Nb-substituted NiSi2(111) (Si-terminated, one Si → Nb, site depth 4.6 Å) | r2SCAN+rVV10 on rescaled rev-vdW-DF2 geometries (remark: the same calculation in rev-vdW-DF2 missed its lab check on pure metals) | substitutional formation energy E_form (Nb supplied by solid niobium, Si removed to solid silicon): 0.87 eV
otherwise H-terminated Si0.5Ge0.5(001)-(2×1), reaction SiH2Cl2(g) → SiH2Cl* + Cl* (dissociative adsorption) at the two atoms of one dimer (bare Si and bare Si), periodic surface cell, 2.46 nm² | RPBE//r2SCAN+rVV10 (remark: r2SCAN+rVV10 missed its lab check on barriers; one random arrangement of the alloy) | activation energy from the adsorbed state: 0.00 eV | TS energy vs. separated reactants: 0.25 eV | ΔE‡_rev: 1.84 eV | overall kinetic barrier (largest cumulative energy climb between any state and a later one): 0.25 eV